DFT results

formula & symmetry & case & theory & remark & result \\
\hline
Ta & Im-3m & +4.5% biaxial strain in the (110) plane & spline MEAM (force field) & - & energy relative to the unstrained cell 64.47 meV/atom; mean in-plane stress, positive in tension 11.30 GPa \\
SnSb2O6 & R3 & uniaxial strain ∥ [11-20]: +1% & PBE+D3(BJ) & - & energy relative to the unstrained cell 0.068 meV/atom; uniaxial stress, positive in tension 0.172 GPa \\
rock-salt CaS & - & +1.5% equibiaxial strain in (001) & PET-MAD-S 1.6 (machine-learned potential) & - & energy relative to the unstrained cell 4.520 meV/atom; mean in-plane stress, positive in tension 2.003 GPa \\
rock-salt PbSe & - & +2% equibiaxial strain in (111) & DFT (PBEsol) & - & energy relative to the unstrained cell 5.162 meV/atom; mean in-plane stress, positive in tension 1.355 GPa \\
GeSi3 & Fmm2 & -1.5% uniaxial strain along [001], other dimensions held & GFN1-xTB (tight binding) & - & energy relative to the unstrained cell 1.878 meV/atom; uniaxial stress, positive in tension -1.699 GPa \\
ordered Ge0.4Si0.6 & R-3m & +1.5% equibiaxial strain in (11-20) & GFN1-xTB (tight binding) & - & energy relative to the unstrained cell 4.864 meV/atom; mean in-plane stress, positive in tension 2.238 GPa \\
BaCaVO4 & I4mm & +3% equibiaxial strain in (100) & PET-OMat-S (machine-learned potential) & - & energy relative to the unstrained cell 11.56 meV/atom; mean in-plane stress, positive in tension 4.134 GPa \\
Hg2SeTe & P3m1 & +2.4% uniaxial strain along [11-20] & Stillinger-Weber (force field) & - & energy relative to the unstrained cell 2.462 meV/atom; uniaxial stress, positive in tension 1.056 GPa \\
BaAlSiH & P3m1 & +3% equibiaxial strain in (10-10) & PBEsol+D3(BJ) & - & energy relative to the unstrained cell 11.84 meV/atom; mean in-plane stress, positive in tension 3.058 GPa \\
Ta2NbRu3 & P4/mmm & under biaxial strain of -3% in the (001) plane, other dimensions fixed & PET-OMAD-S (machine-learned potential) & - & energy relative to the unstrained cell 43.62 meV/atom; mean in-plane stress, positive in tension -16.37 GPa \\
BiSb3Te6 & R3m & -3% equibiaxial strain in (0001) & CHGNet 0.3.0+D3(BJ) (machine-learned potential) & - & energy relative to the unstrained cell 2.895 meV/atom; mean in-plane stress, positive in tension -0.504 GPa \\
zinc-blende CuBr & - & +2% equibiaxial strain in (001) & DFT (PBEsol) & - & energy relative to the unstrained cell 1.821 meV/atom; mean in-plane stress, positive in tension 0.690 GPa \\
Zr2Sn3Se10 & C2/m & +1% equibiaxial strain in (100) & PBE+D3(BJ) & - & energy relative to the unstrained cell 1.251 meV/atom; mean in-plane stress, positive in tension 0.828 GPa \\
ordered CdSe0.75Te0.25 & P3m1 & +3% axial strain along [0001] at fixed cross-section & DFT (PBEsol) & - & energy relative to the unstrained cell 6.099 meV/atom; uniaxial stress, positive in tension 2.180 GPa \\
YSc2InN4 & I-4m2 & under biaxial strain of +2% in the (001) plane, other dimensions fixed & MACE-MPA-0+D3(BJ) (machine-learned potential) & - & energy relative to the unstrained cell 13.51 meV/atom; mean in-plane stress, positive in tension 8.312 GPa \\
SnGeSi10 & Cm & applied [001]–[010] shear of +1.5% & PET-OMat-S (machine-learned potential) & - & energy relative to the unstrained cell 0.833 meV/atom; shear stress 0.827 GPa \\
Ni6GeSi & P4/mmm & -3.6% biaxial strain in the (001) plane & PET-OMat-S (machine-learned potential) & - & energy relative to the unstrained cell 30.80 meV/atom; mean in-plane stress, positive in tension -13.19 GPa \\
ordered Sc0.75Al0.25N & Pm & -2% equibiaxial strain in (010) & SCAN & doubtful: it includes the strain energy of another functional's geometry & energy relative to the unstrained cell 3.536 meV/atom \\
W5Mo2 & Fmmm & +2.25% equibiaxial strain in (100) & EAM (force field) & - & energy relative to the unstrained cell 26.52 meV/atom; mean in-plane stress, positive in tension 11.59 GPa \\
ordered Ga1.5Al0.5O3 & Cm & +3.6% axial strain along [100] at fixed cross-section & GFN1-xTB (tight binding) & - & energy relative to the unstrained cell 7.014 meV/atom; uniaxial stress, positive in tension 5.319 GPa \\
ordered Ga0.5Al0.5As & Cm & +0.8% equibiaxial strain in (100) & PET-MAD-S 1.6 (machine-learned potential) & - & energy relative to the unstrained cell 1.458 meV/atom; mean in-plane stress, positive in tension 1.246 GPa \\
anti-Ruddlesden-Popper Ca4Sb2O & - & +1.6% equibiaxial strain in (001) & CHGNet 0.3.0 (machine-learned potential) & - & energy relative to the unstrained cell 2.058 meV/atom; mean in-plane stress, positive in tension 0.986 GPa \\
GeSi3O8 & Immm & -4.5% uniaxial strain along [010], other dimensions held & rigid-ion Morse (force field) & - & energy relative to the unstrained cell 29.26 meV/atom; uniaxial stress, positive in tension -26.00 GPa \\
Al2NP & P3m1 & under biaxial strain of +1% in the (0001) plane, other dimensions fixed & DFT-LDA & - & energy relative to the unstrained cell 2.376 meV/atom; mean in-plane stress, positive in tension 2.585 GPa \\